According to PBE, monoclinic Li$_{3}$ScCl$_{6}$ in C2/m has an E$_{f}$ of -1.97 eV/atom.
According to PBE, tetragonal KSm$_{2}$AuO$_{5}$ in P4/mbm (non-spin-polarized) (remark: 4f levels left out) has a theoretical energy band gap of 1.61 eV.
According to r2SCAN+U, jimboite (Mn$_{3}$(BO$_{3}$)$_{2}$) has a calculated density of 4.06 g/cm3 and a formation energy ΔE$_{cp}$ relative to the most competing phases of -13 meV atom⁻¹. When Mn3(BO3)2 (Pnnm) is measured, the density is 4.09 g/cm³ (jimboite, calculated from cell, X-ray).
At the PBEsol level, orthorhombic CaFeH$_{4}$ in Cmcm shows a V/N of 8.0 Å^3/atom.